## Mo3SeS2Te3, sheet
PBEsol results
remark: doubtful
electron affinity: 3.4 eV